Calculated properties

r2SCAN ΔSCF on r2SCAN+rVV10 geometries run on adsorbate-free W(110), Cl atom (bonded to 3 W of the surface; one of 2 alike) of reacted SOCl2 (split into S (on W), O (on W) and 2 × Cl (on W)), surface coverage 0.88 nm⁻² (remark: its lab check passed, but had no case like this; other products may be lower) finished: binding energy of the Cl 2p3/2 photoemission line (zero at the Fermi level, calibrated using one measured line) = 199.59 eV
r2SCAN+rVV10 run on clean a-Al2O3 surface, etch step NF3(g) → 2 F (each on 1 Al) + NF (on 2 Al and 2 O), with the surface's Al-O formed, and Al-O parted (NF3 breaking its N-F bond), 1.11 nm² slab model (remark: not checked against measurements; one patch of a glass that a learned potential made) finished: forward barrier from the adsorbed state = 0.14 eV, transition-state energy relative to the separated reactants = -0.36 eV, E_a,rev = 3.85 eV
PW6B95-D3(BJ)//ωB97X-D3(BJ) run on initial complex formed between RhF6 and HCl in the gas phase before protolytic cleavage to RhClF5 and HF, spin multiplicity 4 (remark: not checked against measurements) finished: relative enthalpy at 298 K (vs. separated reactants) = 8.5 kJ mol⁻¹
HSE06 run on cubic BAs in F-43m, no. 216, substitutional Sb on the B site, lowest formation energy configuration for each q (remark: not checked against measurements) finished: formation energy change ΔE_form at the VBM for defect charge +1 and a -1.5% hydrostatic change in cell volume = 347 meV, formation energy change ΔE_form at the VBM for defect charge +1 and a +1.5% hydrostatic change in cell volume = -338 meV, change in defect formation energy at -2% biaxial strain in the (001) plane, most favorable orientation, charge state +1, Fermi level at the VBM = 795 meV, change in defect formation energy at +2% biaxial strain in the (001) plane, most favorable orientation, charge state +1, Fermi level at the VBM = -511 meV, E_form(ε = -1%) − E_form(ε = 0), uniaxial σ ∥ [110], q = +1, E_F = E_V, lowest-energy orientation = 225 meV, E_form(ε = +1%) − E_form(ε = 0), uniaxial σ ∥ [110], q = +1, E_F = E_V, lowest-energy orientation = -149 meV
binary-encounter-Bethe (BEB) theory on G0W0 levels//ωB97X-D3(BJ) run on gaseous In(OH)3, name: trihydroxoindium (remark: not checked against measurements) finished: σ_ion (total, electron impact, 12 eV) = 0.0858 Å², σ_ion (total, electron impact, 15 eV) = 1.08 Å², σ_ion (total, electron impact, 20 eV) = 3.01 Å², σ_ion (total, electron impact, 30 eV) = 5.90 Å², σ_ion (total, electron impact, 50 eV) = 9.00 Å², σ_ion (total, electron impact, 70 eV) = 10.1 Å²
r2SCAN-D4//ωB97X-D3(BJ) run on the gas-phase dissociative ionization e⁻ + ScCl3(NMe3) → ScCl3⁺ + NMe3 + 2 e⁻ (remark: not checked against measurements) finished: thermochemical threshold at 0 K = 12.46 eV
optB88-vdW on rev-vdW-DF2 geometries run on bare Ni(111) substrate, ordered monolayer of the sulfonic acid C4H10O3S (R-SO3H → RSO3* + ½ H2, R = butyl), grafting density 4.81 molecules/nm², 1 per simulation cell (remark: not checked against measurements) finished: per-molecule reaction energy ΔE_r (from the uncoated surface and gaseous reactant, ΔE_r < 0 favorable) = -1.64 eV
ωB97M-V/C-PCM//B3LYP-D4 run on HF-assisted H2O2 oxidation of the Si–H bond in SiH2(SiH3)-H in water (Si cluster model), +3 explicit H2O, [preassociated etchant] = 1 M, stepwise oxidation (remark: this method missed its lab check; the change with temperature is unreliable) finished: log₁₀(k_TST/s⁻¹) per bond (80 °C, [preassociated etchant] = 1 M) = -11.0